Computed values

| Compound | Symmetry | System | Functional | Remark | Result |
|---|---|---|---|---|---|
| Au<sub>6</sub>CsFrSe<sub>4</sub> | C2/m, monoclinic | +2.4% biaxial strain in the (010) plane | DFT (r2SCAN) | doubtful: it relaxed to a cell whose proportions differ from the given one's by over 8% | V/N 32.7 Å3/atom |
| ordered GeS<sub>0.25</sub>Te<sub>0.75</sub> | R3m, rhombohedral | -0.5% biaxial strain in the (0001) plane | rSCAN | - | computed band gap E<sub>g</sub> 0.31 eV |
| CH<sub>6</sub>N<sub>4</sub>O<sub>4</sub> | P2<sub>1</sub>/c, monoclinic | - | DD-r2SCANH | - | computed band gap E<sub>g</sub> 5.43 eV |
| Mo<sub>2</sub>Zr<sub>3</sub>HfSi<sub>4</sub> | Amm2, orthorhombic | -2% biaxial strain in the (001) plane | HSE12 | doubtful: the average over energy may be far from the value at the Fermi level itself, and can even change the other way | average DOS within approximately ±0.2 eV of the Fermi level 0.221 states/eV per atom |